DFT results

formula, symmetry, method, remark, hole mass (harmonic mean over directions) [m_e]
Ca1 I1 N1 Sr1, "R-3m, rhombohedral", r²SCAN, doubtful, 3.428